Compound, Symmetry, System, Method, Remark, Formation energy [eV per atom]
CuAuHf4C2, #187, -, r²SCAN, -, -0.68
Mo2CsScO8, #164, -, GGA-PBEsol, -, -2.49
Ga6N2P3Sb, Pm, -, r²SCAN, -, -0.26
In2Sc2P3F3, #5, -, PET-MAD-S 1.6 (machine-learned potential), -, -1.90
NbSi, #65, -, rSCAN, doubtful: it includes the strain energy of another functional's geometry, -0.34
TaWNb2Si4Sb4, I4mm, -, r²SCAN, -, -0.28
HfRb4S4, #121, -, GGA-PBEsol, -, -1.29
Co2Mo2W, #107, -, GGA-PBEsol, -, 0.10
In2Ir2Fe2TiZr, #115, -, LDA, doubtful: it includes the strain energy of another functional's geometry, -0.39
TaLuS4, #10, -, rVV10, -, -1.47
RbCs3Se2, #72, -, LAK, doubtful: it includes the strain energy of another functional's geometry, -1.25
Ni9Ir2Cr, #123, -, OFR2, doubtful: it includes the strain energy of another functional's geometry, 0.05
Mn5Zr4Y, #123, -, PET-OMat-S (machine-learned potential), -, -0.01
NbMoInC, P-3m1, -, r²SCAN, -, -0.30
Pt6WMoGe8, #146, -, r²SCAN, -, -0.15
MoSnSe4, #12, -, r2SCAN+rVV10, -, -0.38
Nb5Ga6, Cmmm, -, PET-MAD-S 1.6 (machine-learned potential), -, -0.31
Ge2Sn7C3, #8, -, optB88-vdW, doubtful: it includes the strain energy of another functional's geometry, 0.55
PbSnZnSe3, Imm2, -, HSE, doubtful: it includes the strain energy of another functional's geometry, -0.47
Sn3MgSr2, #8, -, r2SCAN+SOC, -, -0.56
GaInP2, #25, -, PET-OMat-S (machine-learned potential), -, 0.17
RhMn3Nb2, #194, -, r²SCAN, -, -0.03
ZnPd2Ag, #123, initial space group Cmmm, r²SCAN, -, -0.32
Bi3Sc4S, #65, -, LDA, doubtful: it includes the strain energy of another functional's geometry, -1.02
CaSrS2O8, #148, -, GGA-PBEsol, -, -2.30
AlCdCuSe3, #8, -, r²SCAN, -, -0.74
WTiCu6Se8, #216, -, PET-OMAD-S (machine-learned potential), -, -0.38
Ir4Nb3HfCa2, #21, -, r²SCAN, -, -0.65
Al2MnTa, #123, -, GGA-PBEsol, -, -0.22
CBr2O4, #33, -, rVV10, -, -0.51
SnZrTiS6, #148, "ordered, space group R-3, 100% unlike pairs", LDA, doubtful: it includes the strain energy of another functional's geometry, -1.13
BaCaMg4Sb4, Cmmm, -, GGA-PBEsol, -, -0.65